[LDA] Ge2SSe, Bi_Ge (next to 2 S and 1 Se) in a sheet, 1 in 16 (remark: doubtful): workfunction = 3.8 eV